Calculated properties

cubic CaIn (Pm-3m) was studied in r²SCAN, where its ratio of absorption cross-section to particle volume for a small sphere suspended in water at wavelengths of 400 to 700 nm equals 24 μm²/μm³ and its ratio of absorption cross-section to particle volume for a small sphere suspended in water at wavelengths of 700 to 1350 nm equals 6.1 μm²/μm³.

Within r²SCAN, rhombohedral Mg7Al10 (R-3m) is found to have a ratio of absorption cross-section to particle volume for a small sphere suspended in water at wavelengths of 400 to 700 nm of 6.1 μm²/μm³ and a ratio of absorption cross-section to particle volume for a small sphere suspended in water at wavelengths of 700 to 1350 nm of 1.8 μm²/μm³.

Within r²SCAN, tetragonal Sc3Pt2Au (P4/mmm) is found to have a ratio of absorption cross-section to particle volume for a small sphere suspended in water at wavelengths of 400 to 700 nm of 31 μm²/μm³ and a ratio of absorption cross-section to particle volume for a small sphere suspended in water at wavelengths of 700 to 1350 nm of 5.5 μm²/μm³.

Within r²SCAN, tetragonal ScZr12Zn3 (P4/mmm) is found to have a ratio of absorption cross-section to particle volume for a small sphere suspended in water at wavelengths of 400 to 700 nm of 15 μm²/μm³ and a ratio of absorption cross-section to particle volume for a small sphere suspended in water at wavelengths of 700 to 1350 nm of 3.8 μm²/μm³.

tetragonal Sr2AgGa4Ge3 (P-4m2) was studied in r²SCAN, where its ratio of absorption cross-section to particle volume for a small sphere suspended in water at wavelengths of 400 to 700 nm equals 13 μm²/μm³ and its ratio of absorption cross-section to particle volume for a small sphere suspended in water at wavelengths of 700 to 1350 nm equals 4.3 μm²/μm³.

tetragonal TiV5Mo2 (I4/mmm) was studied in r²SCAN, where its ratio of absorption cross-section to particle volume for a small sphere suspended in water at wavelengths of 400 to 700 nm equals 11 μm²/μm³ and its ratio of absorption cross-section to particle volume for a small sphere suspended in water at wavelengths of 700 to 1350 nm equals 4.6 μm²/μm³.

Within r²SCAN, tetragonal Fe4Rh5Cu (P4/mmm) is found to have a ratio of absorption cross-section to particle volume for a small sphere suspended in water at wavelengths of 400 to 700 nm of 9.6 μm²/μm³ and a ratio of absorption cross-section to particle volume for a small sphere suspended in water at wavelengths of 700 to 1350 nm of 3.7 μm²/μm³.

tetragonal CaYRh2 (P4/mmm) was studied in r²SCAN, where its ratio of absorption cross-section to particle volume for a small sphere suspended in water at wavelengths of 400 to 700 nm equals 28 μm²/μm³ and its ratio of absorption cross-section to particle volume for a small sphere suspended in water at wavelengths of 700 to 1350 nm equals 5.6 μm²/μm³.

Within r2SCAN+rVV10, Y8P3Te4Se (R-3m) is found to have a ratio of absorption cross-section to particle volume for a small sphere suspended in water at wavelengths of 400 to 700 nm of 14 μm²/μm³ and a ratio of absorption cross-section to particle volume for a small sphere suspended in water at wavelengths of 700 to 1350 nm of 14 μm²/μm³.

Within r²SCAN, orthorhombic Sr3Cu2In9 (Immm) is found to have a ratio of absorption cross-section to particle volume for a small sphere suspended in water at wavelengths of 400 to 700 nm of 13 μm²/μm³ and a ratio of absorption cross-section to particle volume for a small sphere suspended in water at wavelengths of 700 to 1350 nm of 4.5 μm²/μm³.

orthorhombic Ti6VRh5 (Immm) was studied in r²SCAN, where its ratio of absorption cross-section to particle volume for a small sphere suspended in water at wavelengths of 400 to 700 nm equals 14 μm²/μm³ and its ratio of absorption cross-section to particle volume for a small sphere suspended in water at wavelengths of 700 to 1350 nm equals 3.4 μm²/μm³.

Within r2SCAN+rVV10, Ba2CaPd4Sb3 (P-4m2) is found to have a ratio of absorption cross-section to particle volume for a small sphere suspended in water at wavelengths of 400 to 700 nm of 19 μm²/μm³ and a ratio of absorption cross-section to particle volume for a small sphere suspended in water at wavelengths of 700 to 1350 nm of 8.0 μm²/μm³.

BaPt2As2 (C2/m) was studied in r²SCAN, where its ratio of absorption cross-section to particle volume for a small sphere suspended in water at wavelengths of 400 to 700 nm equals 10 μm²/μm³ and its ratio of absorption cross-section to particle volume for a small sphere suspended in water at wavelengths of 700 to 1350 nm equals 3.1 μm²/μm³.

tetragonal La2Y2CSb2 (I4/mmm) was studied in r2SCAN+rVV10, where its ratio of absorption cross-section to particle volume for a small sphere suspended in water at wavelengths of 400 to 700 nm equals 14 μm²/μm³ and its ratio of absorption cross-section to particle volume for a small sphere suspended in water at wavelengths of 700 to 1350 nm equals 11 μm²/μm³.

tetragonal ordered Co3Ge0.5Si0.5 (P4/mmm) was studied in r²SCAN, where its ratio of absorption cross-section to particle volume for a small sphere suspended in water at wavelengths of 400 to 700 nm equals 16 μm²/μm³ and its ratio of absorption cross-section to particle volume for a small sphere suspended in water at wavelengths of 700 to 1350 nm equals 7.3 μm²/μm³.

Within r²SCAN, tetragonal Ca2Pt3InGa4 (P-4m2) is found to have a ratio of absorption cross-section to particle volume for a small sphere suspended in water at wavelengths of 400 to 700 nm of 27 μm²/μm³ and a ratio of absorption cross-section to particle volume for a small sphere suspended in water at wavelengths of 700 to 1350 nm of 4.5 μm²/μm³.

Within r²SCAN, TiMoCrMn (F-43m) is found to have a ratio of absorption cross-section to particle volume for a small sphere suspended in water at wavelengths of 400 to 700 nm of 7.2 μm²/μm³ and a ratio of absorption cross-section to particle volume for a small sphere suspended in water at wavelengths of 700 to 1350 nm of 3.9 μm²/μm³.

Within r²SCAN, rhombohedral Sr2CaPdPt6B2 (R-3m) is found to have a ratio of absorption cross-section to particle volume for a small sphere suspended in water at wavelengths of 400 to 700 nm of 20 μm²/μm³ and a ratio of absorption cross-section to particle volume for a small sphere suspended in water at wavelengths of 700 to 1350 nm of 4.0 μm²/μm³.

Within r²SCAN, monoclinic Zr2Pd5Pt5 (C2/m) is found to have a ratio of absorption cross-section to particle volume for a small sphere suspended in water at wavelengths of 400 to 700 nm of 11 μm²/μm³ and a ratio of absorption cross-section to particle volume for a small sphere suspended in water at wavelengths of 700 to 1350 nm of 3.8 μm²/μm³.

Within r²SCAN, LaCoAl4 (Cmcm) is found to have a ratio of absorption cross-section to particle volume for a small sphere suspended in water at wavelengths of 400 to 700 nm of 13 μm²/μm³ and a ratio of absorption cross-section to particle volume for a small sphere suspended in water at wavelengths of 700 to 1350 nm of 5.1 μm²/μm³.

Within r²SCAN, orthorhombic Y3Mg9Pd2 (Immm) is found to have a ratio of absorption cross-section to particle volume for a small sphere suspended in water at wavelengths of 400 to 700 nm of 25 μm²/μm³ and a ratio of absorption cross-section to particle volume for a small sphere suspended in water at wavelengths of 700 to 1350 nm of 5.0 μm²/μm³.

tetragonal CaCuAuGa2 (I-4m2) was studied in r²SCAN, where its ratio of absorption cross-section to particle volume for a small sphere suspended in water at wavelengths of 400 to 700 nm equals 32 μm²/μm³ and its ratio of absorption cross-section to particle volume for a small sphere suspended in water at wavelengths of 700 to 1350 nm equals 4.4 μm²/μm³.

trigonal Ag3ZnAl6 (P-3m1) was studied in r²SCAN, where its ratio of absorption cross-section to particle volume for a small sphere suspended in water at wavelengths of 400 to 700 nm equals 6.2 μm²/μm³ and its ratio of absorption cross-section to particle volume for a small sphere suspended in water at wavelengths of 700 to 1350 nm equals 1.5 μm²/μm³.

orthorhombic Ba3In11 (Immm) was studied in r²SCAN, where its ratio of absorption cross-section to particle volume for a small sphere suspended in water at wavelengths of 400 to 700 nm equals 14 μm²/μm³ and its ratio of absorption cross-section to particle volume for a small sphere suspended in water at wavelengths of 700 to 1350 nm equals 4.6 μm²/μm³.

Within r²SCAN, SrPtZn (Pnma) is found to have a ratio of absorption cross-section to particle volume for a small sphere suspended in water at wavelengths of 400 to 700 nm of 20 μm²/μm³ and a ratio of absorption cross-section to particle volume for a small sphere suspended in water at wavelengths of 700 to 1350 nm of 7.2 μm²/μm³.

orthorhombic MoCoB3 (Cmcm) was studied in r²SCAN, where its ratio of absorption cross-section to particle volume for a small sphere suspended in water at wavelengths of 400 to 700 nm equals 14 μm²/μm³ and its ratio of absorption cross-section to particle volume for a small sphere suspended in water at wavelengths of 700 to 1350 nm equals 3.7 μm²/μm³.

Within r²SCAN, Zr4MoAl3 (P4/mmm) is found to have a ratio of absorption cross-section to particle volume for a small sphere suspended in water at wavelengths of 400 to 700 nm of 11 μm²/μm³ and a ratio of absorption cross-section to particle volume for a small sphere suspended in water at wavelengths of 700 to 1350 nm of 3.7 μm²/μm³.

Within r²SCAN, tetragonal ordered Pd7Ga0.5Al0.5 (P4/mmm) is found to have a ratio of absorption cross-section to particle volume for a small sphere suspended in water at wavelengths of 400 to 700 nm of 17 μm²/μm³ and a ratio of absorption cross-section to particle volume for a small sphere suspended in water at wavelengths of 700 to 1350 nm of 3.5 μm²/μm³.

tetragonal BaIn2As (P4mm) was studied in r2SCAN+rVV10, where its ratio of absorption cross-section to particle volume for a small sphere suspended in water at wavelengths of 400 to 700 nm equals 9.7 μm²/μm³ and its ratio of absorption cross-section to particle volume for a small sphere suspended in water at wavelengths of 700 to 1350 nm equals 3.9 μm²/μm³.

Within r²SCAN, rhombohedral AgNiS2 (R-3m) is found to have a ratio of absorption cross-section to particle volume for a small sphere suspended in water at wavelengths of 400 to 700 nm of 16 μm²/μm³ and a ratio of absorption cross-section to particle volume for a small sphere suspended in water at wavelengths of 700 to 1350 nm of 8.5 μm²/μm³.

monoclinic CaHf5N6 (C2/m) was studied in r²SCAN, where its ratio of absorption cross-section to particle volume for a small sphere suspended in water at wavelengths of 400 to 700 nm equals 58 μm²/μm³ and its ratio of absorption cross-section to particle volume for a small sphere suspended in water at wavelengths of 700 to 1350 nm equals 1.8 μm²/μm³.

Within r²SCAN, tetragonal CaTi2Rh3 (P4/mmm) is found to have a ratio of absorption cross-section to particle volume for a small sphere suspended in water at wavelengths of 400 to 700 nm of 11 μm²/μm³ and a ratio of absorption cross-section to particle volume for a small sphere suspended in water at wavelengths of 700 to 1350 nm of 5.9 μm²/μm³.